Simulation summary

At the PBEsol ΔSCF on r²SCAN geometries level, the S–S complex (S_{C}–S_{C}) in cubic diamond (carbon) (charge +2, atom: S with 3 C at 1.67 to 1.68 Å and 1 S at 2.22 Å, part of the defect) (remark: such values missed their lab check, which had only other elements; one k-point can split like atoms by about 0.3 eV) shows a S 2p XPS chemical shift vs. S on the C site (q = +2) of -2.32 eV. At the PBEsol ΔSCF on r²SCAN geometries level, the S–Be complex (S_{O}–Be_{Ga}) in monoclinic gallium oxide (charge +1, on the Ga site with 4 O at 1.84 to 1.87 Å and the O site with 3 Ga at 1.84 to 1.94 Å, atom: S with 1 O at 1.71 Å, 1 Be at 2.14 Å and 2 Ga at 2.34 to 2.61 Å, part of the defect) (remark: such values missed their lab check, which had only other elements) shows a S 2p XPS chemical shift vs. S on the O site (q = 0) of 2.04 eV. At the r²SCAN ΔSCF level, a vacancy of S next to a vacancy of S in zinc-blende ZnS in F-43m (charge +2, atom: S with 4 Zn at 2.26 to 2.42 Å, 3.8 Å from the defect) (remark: such values missed their lab check, which had only other elements) shows a S 2p BE shift vs. pristine crystal of 1.06 eV, an initial-state S 2p binding-energy shift with respect to the pristine crystal of 1.08 eV and a screening contribution to the S 2p binding-energy shift with respect to the pristine crystal of -0.02 eV. At the r²SCAN ΔSCF level, Re on Mo's site in 2H-MoS2 in P63/mmc (2H polytype, at the measured lattice, charge +1, atom: S with 1 Re at 2.38 Å and 2 Mo at 2.40 Å, 2.4 Å from the defect) (remark: such values missed their lab check, which had only other elements) shows a S 2p BE shift vs. pristine crystal of 0.70 eV, an initial-state S 2p binding-energy shift with respect to the pristine crystal of 0.70 eV and a screening contribution to the S 2p binding-energy shift with respect to the pristine crystal of 0.00 eV. At the r²SCAN ΔSCF level, S on N's site next to a vacancy of N in wurtzite AlN in P63mc (charge -2, atom: S with 4 Al at 2.20 to 2.34 Å, part of the defect) (remark: such values missed their lab check, which had only other elements) shows a S 2p XPS chemical shift vs. S on the N site (q = +1) of -1.79 eV, an initial-state component of the S 2p XPS chemical shift, referenced to sulfur substituting for nitrogen in the +1 charge state of -1.54 eV and a S 2p XPS shift due to final-state effects (referenced to sulfur substituting for nitrogen in the +1 charge state) of -0.25 eV. At the PBEsol ΔSCF on r²SCAN geometries level, the S–Cd complex (S_{P}–Cd_{In}) in ZB indium phosphide (charge 0, atom: S with 3 In at 2.60 Å and 1 Cd at 2.70 Å, part of the defect) (remark: such values missed their lab check, which had only other elements; one k-point can split like atoms by about 0.3 eV) shows a S 2p XPS chemical shift vs. S on the P site (q = +1) of -0.39 eV.